Simulation summary

## InSrCs₂Sb₂ (space group Ibam, #72)
r2SCAN+rVV10 results
volume-normalised absorption cross-section of a small spherical particle in water over 400–700 nm: 11 μm²/μm³
volume-normalised absorption cross-section of a small spherical particle in water over 700–1350 nm: 4.6 μm²/μm³

## Ga₂Ag₂Mg (space group C2/m, #12)
DFT-r2SCAN results
volume-normalised absorption cross-section of a small spherical particle in water over 400–700 nm: 10 μm²/μm³
volume-normalised absorption cross-section of a small spherical particle in water over 700–1350 nm: 2.4 μm²/μm³